## KF (Fm-3m), on the r2SCAN structure
HSE06 with spin-orbit coupling results
theoretical band gap: 8.24 eV
observed: band gap = 10.9 eV